First-principles data

formula; symmetry; case; method; result
ScTlS2; P63/mmc; +1.2% biaxial strain in the (10-10) plane; PET-OMat-S (machine-learned potential); volume 23.9 Å³/atom
Sn8AuPd; #21; under biaxial strain of -1.5% in the (001) plane; GGA-PBEsol; "lattice constant a 6.404 Å; lattice constant b 11.41 Å; lattice constant c 6.517 Å; density 8.743 g/cm³; mean distance to the nearest neighbour 2.787 Å; shortest distance from Sn to its first shell of neighbours 2.778 Å"